Computed values

r²SCAN predicts that CoPd<sub>2</sub>Al<sub>3</sub> (space group #123) has a mean Bader effective charge Q<sub>B</sub> of Co of -1.90 e, a mean Bader effective charge Q<sub>B</sub> of Pd of -1.79 e and a mean Bader effective charge Q<sub>B</sub> of Al of 1.83 e.
r2SCAN+U gives Ba<sub>2</sub>AgCo<sub>3</sub>F<sub>12</sub> (space group #12) an elastic tensor component C<sub>44</sub> of 13.9 GPa, an elastic tensor component C<sub>55</sub> of 25.4 GPa, an elastic tensor component C<sub>66</sub> of 28.4 GPa, an elastic tensor component C<sub>15</sub> of -5.7 GPa, an elastic tensor component C<sub>25</sub> of 1.1 GPa and an elastic tensor component C<sub>35</sub> of 6.2 GPa.
r2SCAN+rVV10 shifted to the HSE06 gap gives NaOsH<sub>2</sub>Br<sub>8</sub> (space group #12) an index of refraction for 589 nm light polarized perpendicular to the bc-plane of 2.52, a refractive index n<sub>b</sub> at 589 nm of 2.62 and a refractive index along the c axis at 589 nm of 2.63.
r²SCAN predicts that Pd<sub>13</sub>Te<sub>3</sub> (space group #227) has a plasma frequency ω<sub>p</sub> of 3.62 eV, a root mean square (RMS) electron velocity on the Fermi surface of 3.89 ×10⁵ m/s and a product of resistivity and mean free path of 15.9 ×10⁻¹⁶ Ω m².